With rev-vdW-DF2, we obtain for dicobalt hexacarbonyl tert-butylacetylene adsorbed on bare Mo(110) (molecular adsorbate, areal density 0.65 nm⁻²) (remark: partly dissociated, with a bond stretched by over 18%) a closest bonding distance of adsorbate Co to surface Mo of 2.49 angstrom.